DFT results

When FePd2Ni6 [C2/m] is calculated with PBEsol, the electronic density of states near the Fermi level (within about 0.2 eV) is 1.125 states/eV per atom, the near-E_F spin polarization is -70.14 % and the maximum spin magnetic moment on a single atom is 2.938 μ_B.

When BaSrBi [P4/nmm] is calculated with r²SCAN+rVV10, the electronic density of states near the Fermi level (within about 0.4 eV) is 1.013 states/eV per atom.

We ran r2SCAN on TaNbVGe₂ [Pmc2₁] and found that its density ρ is 9.892 g/cm³, its average distance from each atom to its closest neighbor is 2.569 Å, its lattice parameter along the a axis is 3.428 Å, its b-axis length is 6.707 Å, its unit cell dimension c is 6.865 Å and its mean Nb–neighbor distance (6 nearest neighbors) is 2.679 Å.

When Sr₃RhN₃ [P6₃/m] is calculated with PBEsol+DMFT, the maximum dynamically screened moment of a d shell in the paramagnetic state is 0.050 μ_B and the largest instantaneous d-shell magnetic moment is 1.195 μ_B.

When the point defect Ge_Ga in BaZn₃Ga₄ [P4/mmm] (substituted fraction x = 1/16) is calculated with PET-OMat-S (machine-learned potential), the ΔE_sub is 0.07 eV.

We ran r2SCAN on the point defect Sc_Y× (site 3 of 4) in Y₄ScSe₇ [Cm] (36-atom host supercell, chemical potentials taken from the elemental phases) and found that its energy of formation is 0.99 eV.

We ran HSE06 on a neutral As-on-Pd antisite (12-fold site) in CaLaPd5As2 [P4/mmm] (36-atom cell, from the pure elements) (remark: doubtful: it includes the strain energy of another functional's geometry) and found that its energy of formation is 1.33 eV.

When a (10-10) slab of CsNiI₃ [P6₃/mmc] (13.7 Å thin film) is calculated with HSEsol (remark: not the ground state), the ionization potential is 5.53 eV.

We ran LDA on a (0 1 0) slab of Ba₂BiNbO₆ [C2/m] (12.0 Å thin film) (remark: doubtful: it includes the strain energy of another functional's geometry) and found that its E_surf is 0.99 J/m2.

When RbNaSe [P4/nmm] is calculated with PBEsol, the average volume per atom is 30.4 Å^3/atom.

We ran HSE06 on the point defect V_O× (site 1 of 2) in H₃CuZnO₃Cl [P2₁/m] (36 atoms per supercell) (remark: doubtful) and found that its calculated maximum gap around the Fermi energy is 2.275 eV.

We ran r2SCAN on the point defect V_Pt× (site 1 of 4) in Hf₂Pt₉Ga [P4/mmm] (24-atom host supercell, chemical potentials taken from the elemental phases) and found that its energy of formation is 1.38 eV.

We ran WC on a (0 1 0) slab of Mg₂Rh [Cmcm] (13.6 Å thin film) (remark: doubtful: it includes the strain energy of another functional's geometry) and found that its E_surf is 1.38 J/m2.

When the point defect Mn_Cu in TiCoPtCu [Pmmm] (substituted fraction x = 1/8) is calculated with PBEsol, the lattice parameter along the a axis is 3.560 Å, the b-axis length is 3.695 Å, the unit cell dimension c is 3.866 Å, the mean distance between the dopant and its 12 nearest neighbours is 2.612 Å and the atomic volume change ΔΩ/Ω_0 is 0.131 %.

When Hg₃S₂Te [Cc] is calculated with PET-OMAD-S (machine-learned potential) (remark: without LO-TO splitting), the highest optical phonon frequency at Γ is 265 cm^-1.

When the point defect Y_Sc× (site 2 of 2) in Y₃Sc₂In₂N₇ [R3m] (42-atom host supercell, chemical potentials taken from the elemental phases) is calculated with PET-OMat-S (machine-learned potential), the energy of formation is 0.17 eV.